Within PET-OMAD-S (machine-learned potential), Rh (Fm-3m) is found to have an isotropic shear modulus μ (Hill approximation) of 177.8 GPa, a Hill Young's modulus EH of 438.9 GPa, a second-order elastic constant C11 of 472.7 GPa, a second-order elastic constant C12 of 176.0 GPa, a second-order elastic constant C44 of 200.7 GPa and a polycrystalline Poisson's ratio ν (Hill average) of 0.234. In the lab, it shows a shear modulus of 149 GPa, a Young's modulus of 372 GPa (298 K), a C11 of 413 GPa (single crystal), a C12 of 194 GPa (single crystal), a C44 of 184 GPa (single crystal) and a Poisson's ratio of 0.26 (fcc, 298 K, annealed).

Within DFT (PBEsol), AgCl4Cs3 (Pm-3m) is found to have an isotropic shear modulus μ (Hill approximation) of 7.26 GPa, a Hill Young's modulus EH of 19.26 GPa, a Γ-point frequency of the computational cell's topmost phonon branch of 150.9 cm^-1, a polycrystalline Poisson's ratio ν (Hill average) of 0.326, a longitudinal wave velocity of the polycrystalline aggregate of 2.754 km/s and a polycrystalline shear wave velocity of 1.398 km/s.

Al5Cd (P2/m) was studied in PET-OMAD-S (machine-learned potential), where its isotropic shear modulus μ (Hill approximation) equals 25.47 GPa and its Hill Young's modulus EH equals 68.62 GPa.

Within PET-MAD-S 1.6 (machine-learned potential), Ge3N8Zr3 (R-3m) is found to have an isotropic shear modulus μ (Hill approximation) of 79.60 GPa, a Hill Young's modulus EH of 212.2 GPa, a second-order elastic constant C11 of 323.6 GPa, a second-order elastic constant C12 of 161.3 GPa, a second-order elastic constant C13 of 135.4 GPa and a second-order elastic constant C33 of 393.8 GPa.

Within MACE-MPA-0 (machine-learned potential), Zr2InN3 (Immm) is found to have an isotropic shear modulus μ (Hill approximation) of 76.43 GPa, a Hill Young's modulus EH of 203.3 GPa, a Γ-point frequency of the computational cell's topmost phonon branch of 402.4 cm^-1, a formation energy referenced to the Fm-3m phases of ZrN and InN of 131.5 meV/atom, a polycrystalline Poisson's ratio ν (Hill average) of 0.330 and a longitudinal wave velocity of the polycrystalline aggregate of 6.334 km/s.

Within DFT (PBEsol), Mo2Si6W (C222) is found to have an isotropic shear modulus μ (Hill approximation) of 159.2 GPa, a Hill Young's modulus EH of 386.8 GPa, a polycrystalline Poisson's ratio ν (Hill average) of 0.215, a longitudinal wave velocity of the polycrystalline aggregate of 7.612 km/s, a polycrystalline shear wave velocity of 4.587 km/s and a ΘD (elastic) of 637.8 K.

Hf3Co2Ge3 (Cmcm) was studied in SevenNet-l3i5 (machine-learned potential), where its isotropic shear modulus μ (Hill approximation) equals 43.22 GPa, its Hill Young's modulus EH equals 118.8 GPa, its polycrystalline Poisson's ratio ν (Hill average) equals 0.375, its longitudinal wave velocity of the polycrystalline aggregate equals 4.401 km/s, its polycrystalline shear wave velocity equals 1.969 km/s and its ΘD (elastic) equals 261.3 K.

Within PET-OMAD-S (machine-learned potential), AlGa3PSb3 (Pm) is found to have an isotropic shear modulus μ (Hill approximation) of 28.47 GPa, a Hill Young's modulus EH of 72.75 GPa, a Γ-point frequency of the computational cell's topmost phonon branch of 375.2 cm^-1, a formation energy referenced to the Amm2 phases of Ga4PSb3 and Al4PSb3 of 1.544 meV/atom, a polycrystalline Poisson's ratio ν (Hill average) of 0.278 and a hardness (Vickers, empirical estimate) of 4.300 GPa.

Within MACE-MPA-0 (machine-learned potential), ScTaGe4 (F222) is found to have an isotropic shear modulus μ (Hill approximation) of 81.99 GPa and a Hill Young's modulus EH of 205.7 GPa.

Within PET-OMat-S (machine-learned potential), IrPd3 (Pm-3m) is found to have an isotropic shear modulus μ (Hill approximation) of 72.45 GPa, a Hill Young's modulus EH of 193.0 GPa, a Γ-point frequency of the computational cell's topmost phonon branch of 215.2 cm^-1, a mixing energy relative to Pd and Ir in the Fm-3m structure of 125.7 meV/atom, a polycrystalline Poisson's ratio ν (Hill average) of 0.332 and a longitudinal wave velocity of the polycrystalline aggregate of 4.506 km/s.

Within PET-MAD-S 1.6 (machine-learned potential), AgClCs2F5In (I4mm) is found to have an isotropic shear modulus μ (Hill approximation) of 13.79 GPa, a Hill Young's modulus EH of 36.43 GPa, a Γ-point frequency of the computational cell's topmost phonon branch of 477.4 cm^-1, a formation energy referenced to the Fm-3m phases of Cs2AgInCl6 and Cs2AgInF6 of 33.56 meV/atom, a polycrystalline Poisson's ratio ν (Hill average) of 0.321 and a longitudinal wave velocity of the polycrystalline aggregate of 3.249 km/s.

AlMo2W (Imm2) was studied in EAM (force field), where its isotropic shear modulus μ (Hill approximation) equals 85.03 GPa, its Hill Young's modulus EH equals 223.4 GPa, its Γ-point frequency of the computational cell's topmost phonon branch equals 320.2 cm^-1, its formation energy referenced to the Immm phases of Mo3Al and W3Al equals -7.626 meV/atom, its polycrystalline Poisson's ratio ν (Hill average) equals 0.314 and its longitudinal wave velocity of the polycrystalline aggregate equals 5.510 km/s.

zircon-type O4SiTh was studied in DFT (PBEsol), where its isotropic shear modulus μ (Hill approximation) equals 59.79 GPa, its Hill Young's modulus EH equals 161.1 GPa, its second-order elastic constant C11 equals 315.0 GPa, its second-order elastic constant C12 equals 50.64 GPa, its second-order elastic constant C13 equals 123.6 GPa and its second-order elastic constant C33 equals 390.5 GPa.

Pd2Pt4Ge3 (Amm2) was studied in PET-OMat-S (machine-learned potential), where its isotropic shear modulus μ (Hill approximation) equals 32.12 GPa and its Hill Young's modulus EH equals 90.64 GPa.

Within PET-MAD-S 1.6 (machine-learned potential), Ba4Cl4FH3 (I-42m) is found to have an isotropic shear modulus μ (Hill approximation) of 19.38 GPa, a Hill Young's modulus EH of 49.53 GPa, a Γ-point frequency of the computational cell's topmost phonon branch of 909.6 cm^-1, a formation energy referenced to the P4/nmm phases of BaFCl and BaHCl of -1.699 meV/atom, a polycrystalline Poisson's ratio ν (Hill average) of 0.278 and a longitudinal wave velocity of the polycrystalline aggregate of 3.856 km/s.

Hf2TaC3 (Immm) was studied in PET-OMat-S (machine-learned potential), where its isotropic shear modulus μ (Hill approximation) equals 185.7 GPa, its Hill Young's modulus EH equals 449.0 GPa, its Γ-point frequency of the computational cell's topmost phonon branch equals 642.2 cm^-1, its formation energy referenced to the Fm-3m phases of TaC and HfC equals -42.06 meV/atom, its polycrystalline Poisson's ratio ν (Hill average) equals 0.209 and its longitudinal wave velocity of the polycrystalline aggregate equals 6.183 km/s.

Within DFT (PBE), AsIn3PSb (P3m1) (remark: doubtful) is found to have an isotropic shear modulus μ (Hill approximation) of 18.83 GPa, a Hill Young's modulus EH of 49.70 GPa, a second-order elastic constant C11 of 71.26 GPa, a second-order elastic constant C12 of 40.02 GPa, a second-order elastic constant C13 of 24.72 GPa and a second-order elastic constant C33 of 91.35 GPa.

Cd2IP (R3m) was studied in DFT (PBEsol), where its isotropic shear modulus μ (Hill approximation) equals 8.56 GPa, its Hill Young's modulus EH equals 23.28 GPa, its second-order elastic constant C11 equals 67.74 GPa, its second-order elastic constant C12 equals 37.02 GPa, its second-order elastic constant C13 equals 10.02 GPa and its second-order elastic constant C33 equals 31.19 GPa.

BiGeSb3Te7 (P3m1) was studied in rev-vdW-DF2, where its isotropic shear modulus μ (Hill approximation) equals 23.98 GPa, its Hill Young's modulus EH equals 58.94 GPa, its second-order elastic constant C11 equals 77.68 GPa, its second-order elastic constant C12 equals 17.36 GPa and its second-order elastic constant C13 equals 24.50 GPa.

Fe8CoNi7 (P2/m) was studied in EAM (force field), where its isotropic shear modulus μ (Hill approximation) equals 51.41 GPa and its Hill Young's modulus EH equals 137.3 GPa.

Al2As3K4Na2P (Cm) was studied in DFT (PBE), where its isotropic shear modulus μ (Hill approximation) equals 14.82 GPa, its Hill Young's modulus EH equals 36.34 GPa, its Γ-point frequency of the computational cell's topmost phonon branch equals 351.5 cm^-1, its formation energy referenced to the Ibam phases of K2NaAlAs2 and K2NaAlP2 equals 1.013 meV/atom, its polycrystalline Poisson's ratio ν (Hill average) equals 0.226 and its longitudinal wave velocity of the polycrystalline aggregate equals 4.027 km/s.

Within Stillinger-Weber (force field), Cd5ZnSe3Te3 (Cm) is found to have an isotropic shear modulus μ (Hill approximation) of 25.27 GPa, a Hill Young's modulus EH of 65.05 GPa, a polycrystalline Poisson's ratio ν (Hill average) of 0.287, a longitudinal wave velocity of the polycrystalline aggregate of 3.821 km/s, a polycrystalline shear wave velocity of 2.088 km/s and a ΘD (elastic) of 223.7 K.

Within MACE-MPA-0 (machine-learned potential), Co10Fe3Ni (P3m1) is found to have an isotropic shear modulus μ (Hill approximation) of 56.57 GPa, a Hill Young's modulus EH of 151.7 GPa, a second-order elastic constant C11 of 238.4 GPa, a second-order elastic constant C12 of 145.2 GPa, a second-order elastic constant C13 of 86.12 GPa and a second-order elastic constant C33 of 316.2 GPa.

Within PET-OMat-S (machine-learned potential), HfK2Li2N4Ti (I-42m) is found to have an isotropic shear modulus μ (Hill approximation) of 20.62 GPa, a Hill Young's modulus EH of 55.63 GPa, a Γ-point frequency of the computational cell's topmost phonon branch of 731.5 cm^-1, a formation energy referenced to the P-4m2 phases of KLiTiN2 and KLiHfN2 of 7.164 meV/atom and a polycrystalline Poisson's ratio ν (Hill average) of 0.349.